First-principles data

compound	space group	functional	maximum longitudinal piezoelectric stress coefficient e [C/m2]	maximum d33 over all orientations [pC/N]	maximum piezoelectric voltage constant g33 over all directions [mV m/N]	maximum shear-mode piezoelectric charge constant among all cuts [pC/N]	hydrostatic piezoelectric coefficient dh [pC/N]	highest electromechanical coupling k² of a plate in the thickness-longitudinal mode [%]
tetragonal ZnSrGeO4	I-4, No. 82	PBEsol	0.59	8.9	91.5	22.0	0.0	3.5